Calculated properties

Task: estimate the DFT-HSE06 result for Br replacing As in cubic ordered In$_{0.25}$Al$_{0.75}$As (P$\bar{4}$3m, No. 215) (ordered compound, μ$_i$ set to the pure elements) (remark: not checked against measurements).
Answer: defect formation energy with EF halfway between the VBM and CBM 1.33 eV, favored charge state for the Fermi level at the gap center 2 e, charge-state +2 formation energy (EF at the VB maximum) -0.82 eV and charge-state 0 formation energy (EF at the VB maximum) 2.17 eV

Task: estimate the r2SCAN+rVV10 with HSE06 band edges result for iodine substituting for arsenic (I_{As}) in ordered In₀.₇₅Al₀.₂₅As (P4̄3m) (an ordered alloy, with the pure elements as reservoirs) (remark: not converged with the cell's size; not checked against measurements).
Answer: defect formation energy with EF halfway between the VBM and CBM 0.65 eV and favored charge state for the Fermi level at the gap center 2 e

Task: estimate the r2SCAN+rVV10 with HSE06 band edges result for tin substituting for antimony (Sn_{Sb}) in ordered AlSb₀.₅As₀.₅ (P4̄m2) (an ordered alloy, with the pure elements as reservoirs) (remark: not checked against measurements).
Answer: defect formation energy with EF halfway between the VBM and CBM 1.49 eV and favored charge state for the Fermi level at the gap center -1 e

Q: What does r2SCAN with HSE06 band edges give for calcium substituting for aluminum (Ca_{Al}) in ordered AlSb₀.₁₂₅As₀.₈₇₅ (F4̄3m) (an ordered alloy, on the 16e site with 4 As neighbours at a mean 2.48 Å, with the pure elements as reservoirs) (remark: not checked against measurements)?
A: The defect formation energy with EF halfway between the VBM and CBM is 0.15 eV and the favored charge state for the Fermi level at the gap center is -1 e.

Task: estimate the r2SCAN with HSE06 band edges result for platinum substituting for cerium (Pt_{Ce}) in ceria (CeO₂) (Fm3̄m) (with the pure elements as reservoirs) (remark: not checked against measurements).
Answer: defect formation energy with EF halfway between the VBM and CBM 11.57 eV and favored charge state for the Fermi level at the gap center 0.00 e

Task: estimate the rev-vdW-DF2 with HSE06 band edges result for potassium substituting for germanium (K_{Ge}) in ordered GeSe₀.₂₅S₀.₇₅ (P1̄) (an ordered alloy, on the 2i site with 3 S neighbours at a mean 2.44 Å, with the pure elements as reservoirs) (remark: not checked against measurements).
Answer: defect formation energy with EF halfway between the VBM and CBM -1.55 eV and favored charge state for the Fermi level at the gap center -1 e

Task: estimate the rev-vdW-DF2 with HSE06 band edges result for gold substituting for barium (Au_{Ba}) in rhombohedral BaTiO₃ (with the pure elements as reservoirs) (remark: not checked against measurements).
Answer: defect formation energy with EF halfway between the VBM and CBM 8.53 eV and favored charge state for the Fermi level at the gap center -1 e

Task: estimate the r2SCAN with HSE06 band edges result for cobalt substituting for gallium (Co_{Ga}) in CuAu-ordered Ga₀.₅Al₀.₅As (an ordered alloy, with the pure elements as reservoirs) (remark: not checked against measurements).
Answer: defect formation energy with EF halfway between the VBM and CBM 1.39 eV and favored charge state for the Fermi level at the gap center -1 e

Q: What does DFT-HSE06 give for Cl on Se's site in orthorhombic Sb2Se3 (Pnma) (on the 4c site with 3 Sb neighbours at a mean 2.76 Å, with the pure elements as reservoirs) (remark: a lower state may be missing; not checked against measurements)?
A: The defect formation energy with EF halfway between the VBM and CBM is -0.66 eV, the favored charge state for the Fermi level at the gap center is 1 e, the charge-state +1 formation energy (EF at the VB maximum) is -1.39 eV and the charge-state -1 formation energy (EF at the VB maximum) is 1.13 eV.

Task: estimate the rev-vdW-DF2 with HSE06 band edges result for a sodium interstitial defect (Naᵢ) in ordered GeSe₀.₇₅S₀.₂₅ (P1̄) (an ordered alloy, with the pure elements as reservoirs) (remark: a lower state may be missing; not checked against measurements).
Answer: defect formation energy with EF halfway between the VBM and CBM 0.29 eV and favored charge state for the Fermi level at the gap center 1 e

Q: What does rev-vdW-DF2 with HSE06 band edges give for rhodium substituting for aluminum (Rh_{Al}) in YAG (Y₃Al₅O₁₂) (on the 16a site with 6 O neighbours at a mean 1.92 Å, with the pure elements as reservoirs) (remark: not checked against measurements)?
A: The defect formation energy with EF halfway between the VBM and CBM is 6.47 eV and the favored charge state for the Fermi level at the gap center is 0.00 e.

Task: estimate the r2SCAN with HSE06 band edges result for chromium substituting for zinc (Cr_{Zn}) in ordered ZnSe₀.₂₅S₀.₇₅ (P4̄3m) (an ordered alloy, with the pure elements as reservoirs) (remark: not checked against measurements).
Answer: defect formation energy with EF halfway between the VBM and CBM 1.05 eV and favored charge state for the Fermi level at the gap center 0.00 e

Q: What does DFT-HSE06 give for Gd on Mo's site in 2H-MoSe2 (P63/mmc) (with the pure elements as reservoirs) (remark: a hybrid suits this metal reservoir poorly; the guest's 4f shell is frozen; not checked against measurements)?
A: The defect formation energy with EF halfway between the VBM and CBM is 0.14 eV, the favored charge state for the Fermi level at the gap center is -1 e, the charge-state 0 formation energy (EF at the VB maximum) is 0.56 eV, the charge-state -1 formation energy (EF at the VB maximum) is 0.85 eV, the charge-state -2 formation energy (EF at the VB maximum) is 1.60 eV and the charge-state -3 formation energy (EF at the VB maximum) is 2.94 eV.

Task: estimate the rev-vdW-DF2 with HSE06 band edges result for cadmium substituting for gallium (Cd_{Ga}) in ordered Ga₀.₂₅Al₀.₇₅P (P4̄3m) (an ordered alloy, with the pure elements as reservoirs) (remark: not checked against measurements).
Answer: defect formation energy with EF halfway between the VBM and CBM 1.20 eV and favored charge state for the Fermi level at the gap center -1 e

Q: What does rev-vdW-DF2 with HSE06 band edges give for a chlorine interstitial defect (Clᵢ) in ordered In₀.₅Al₀.₅P (P4̄m2) (with the pure elements as reservoirs) (remark: a lower state may be missing; not checked against measurements)?
A: The defect formation energy with EF halfway between the VBM and CBM is 1.25 eV and the favored charge state for the Fermi level at the gap center is 1 e.

Task: estimate the rev-vdW-DF2 with HSE06 band edges result for interstitial Co in 2H-MoTe2 (P63/mmc) (with the pure elements as reservoirs) (remark: a lower state may be missing; not checked against measurements).
Answer: defect formation energy with EF halfway between the VBM and CBM 1.19 eV and favored charge state for the Fermi level at the gap center 0.00 e